Simulation summary

crystal, symmetry, case, method, remark, surface energy γ [J/m^2]
Pt5Al, P4/mmm, "(110) surface, 5.9 Å film", LDA, doubtful: it includes the strain energy of another functional's geometry, 2.21
V4Pd intermetallic, "Fmmm, orthorhombic", "(1 0 0) facet, 6.1 Å film", PBEsol, -, 2.64
MnCo4 intermetallic, "I4/m, tetragonal", "(1 0 0) facet, 8.2 Å film", PBEsol, -, 3.42
PtCu2Al intermetallic, "I-4m2, tetragonal", "(1 0 0) facet, 3.7 Å film", PBEsol, -, 1.88